Hf2As4O13F2 (#5) by r²SCAN+rVV10 -> interlayer slip barrier per unit area 7.77 meV Å⁻², sliding barrier ΔE_slide (larger value if there are two inequivalent gaps) 7.77 meV Å⁻²